Calculated properties

rev-vdW-DF2 run on Ru(0001) (clean surface), ordered monolayer of the thiol C12H23F3S (R-SH → RS* + ½ H2, R = 12,12,12-trifluorododecyl), 3.17 × 10¹⁴ molecules/cm², 1 per cell (remark: this kind of calculation missed its lab check; such changes were mostly too negative) finished: work function shift ΔΦ on coating = -0.28 eV
rev-vdW-DF2 run on ZrO₂(-111) (monoclinic, clean surface), ordered monolayer of the sulfonic acid C12H26O3S (R-SO3H → RSO3* + H*, R = dodecyl, H* on a surface anion), 2.25 × 10¹⁴ molecules/cm², 1 per cell (remark: this kind of calculation missed its lab check; such changes were mostly too negative) finished: vacuum level shift ΔE_vac on coating, excluding band bending = -1.08 eV
BEEF-vdW on rev-vdW-DF2 geometries run on hydroxylated α-Al2O3(0001), with 15.3 bridging OH per nm², ordered monolayer of the silanetriol C12H28O3Si (O-H* + R-Si(OH)3 → O-Si(OH)2R* + H2O, R = dodecyl), 3.41 molecules per nm², 2 per cell (remark: this kind of calculation missed its lab check; such changes were mostly too negative; the silanes aren't cross-linked) finished: vacuum level shift ΔE_vac on coating, excluding band bending = 1.33 eV
BEEF-vdW on rev-vdW-DF2 geometries run on bare TiN(100), ordered monolayer of the alkyne C14H26 (R-C≡CH → RCC* + ½ H2, R = dodecyl), 3.74 molecules per nm², 1 per cell (remark: this kind of calculation missed its lab check; such changes were mostly too negative) finished: work function shift ΔΦ on coating = 0.83 eV
optB88-vdW on rev-vdW-DF2 geometries run on Co(0001) (clean surface), ordered monolayer of the phosphonic acid C11H23O3P (R-PO(OH)2 → RPO3H* + ½ H2, R = undec-10-enyl), 3.81 × 10¹⁴ molecules/cm², 1 per cell (remark: this kind of calculation missed its lab check; such changes were mostly too negative; noisy by about 0.05 eV) finished: work function shift ΔΦ on coating = -1.25 eV
r²SCAN+rVV10 on rev-vdW-DF2 geometries run on Au(111) (clean surface), ordered monolayer of the thiol C8H18S (R-SH → RS* + ½ H2, R = octyl), 3.92 × 10¹⁴ molecules/cm², 2 per cell (remark: this kind of calculation missed its lab check; without the metal adatoms that real thiolates bind; such changes were mostly too negative; without the herringbone reconstruction) finished: work function shift ΔΦ on coating = -1.29 eV
BEEF-vdW on rev-vdW-DF2 geometries run on (100)-oriented silicon (2x1 reconstruction, each dimer atom passivated by one hydrogen atom), ordered monolayer of the alkene C10H20 (Si-H* + R-CH=CH2 → Si-CH2CH2R*, R = octyl), 3.38 × 10¹⁴ molecules/cm², 2 per cell (remark: this kind of calculation missed its lab check; such changes were mostly too negative) finished: vacuum level shift ΔE_vac on coating, excluding band bending = -0.71 eV
optB88-vdW on rev-vdW-DF2 geometries run on HfO₂(001) (monoclinic, clean surface), ordered monolayer of the amine C10H6F17N (R-NH2 → RNH2*, R = 1H,1H,2H,2H-perfluorodecyl), 1.9 × 10¹⁴ molecules/cm², 1 per cell (remark: this kind of calculation missed its lab check; such changes were mostly too negative) finished: vacuum level shift ΔE_vac on coating, excluding band bending = -0.65 eV
BEEF-vdW on rev-vdW-DF2 geometries run on bare Cu(111), ordered monolayer of the carboxylic acid C13H10O2 (R-COOH → RCOO* + ½ H2, R = biphenyl-4-yl), 3.64 molecules per nm², 1 per cell (remark: this kind of calculation missed its lab check; such changes were mostly too negative) finished: work function shift ΔΦ on coating = -1.07 eV
optB88-vdW on rev-vdW-DF2 geometries run on α-cristobalite SiO₂(101) with 4.9 Q³ silanols per nm², ordered monolayer of the aminosilane C22H49NSi (O-H* + R-SiMe2(NMe2) → O-SiMe2R* + HNMe2, R = octadecyl), 2.45 × 10¹⁴ molecules/cm², 2 per cell (remark: this kind of calculation missed its lab check; such changes were mostly too negative) finished: vacuum level shift ΔE_vac on coating, excluding band bending = -0.64 eV
rev-vdW-DF2 run on W(110) (clean surface), ordered monolayer of the thiol C12H26S (R-SH → RS* + ½ H2, R = dodecyl), 4.04 × 10¹⁴ molecules/cm², 2 per cell (remark: this kind of calculation missed its lab check; such changes were mostly too negative) finished: work function shift ΔΦ on coating = -2.07 eV
BEEF-vdW on rev-vdW-DF2 geometries run on clean GaN(10-10), ordered monolayer of the thiol C8H18S (R-SH → RS* + H*, R = octyl, H* on a surface anion), 2.43 × 10¹⁴ molecules/cm², 2 per cell (remark: this kind of calculation missed its lab check; such changes were mostly too negative) finished: vacuum level shift ΔE_vac on coating, excluding band bending = -0.64 eV
r²SCAN+rVV10 on rev-vdW-DF2 geometries run on clean Cu₂O(111), ordered monolayer of the thiol C6H5F9S (R-SH → RS* + H*, R = 1H,1H,2H,2H-perfluorohexyl, H* on a surface anion), 1.61 × 10¹⁴ molecules/cm², 1 per cell (remark: this kind of calculation missed its lab check; such changes were mostly too negative; a non-stoichiometric surface may be more stable; includes a rearrangement of the surface) finished: vacuum level shift ΔE_vac on coating, excluding band bending = -1.08 eV
r²SCAN+rVV10 on rev-vdW-DF2 geometries run on bare rutile SnO2(110), ordered monolayer of the thiol C12H26S (R-SH → RS* + H*, R = dodecyl, H* on a surface anion), 3.11 × 10¹⁴ molecules/cm², 2 per cell (remark: this kind of calculation missed its lab check; sensitive to the slab's thickness; such changes were mostly too negative) finished: vacuum level shift ΔE_vac on coating, excluding band bending = -1.42 eV
BEEF-vdW on rev-vdW-DF2 geometries run on Rh(111) (clean surface), ordered monolayer of the thiol C4H10S (R-SH → RS* + ½ H2, R = butyl), 5.36 × 10¹⁴ molecules/cm², 1 per cell (remark: this kind of calculation missed its lab check; such changes were mostly too negative) finished: work function shift ΔΦ on coating = -1.77 eV
r²SCAN+rVV10 on rev-vdW-DF2 geometries run on clean (101) facet of anatase-phase TiO₂, ordered monolayer of the thiol C10H5F17S (R-SH → RS* + H*, R = 1H,1H,2H,2H-perfluorodecyl, H* on a surface anion), 2.58 × 10¹⁴ molecules/cm², 1 per cell (remark: this kind of calculation missed its lab check; such changes were mostly too negative; protons moved, so the layer isn't quite the equation's product) finished: vacuum level shift ΔE_vac on coating, excluding band bending = -0.64 eV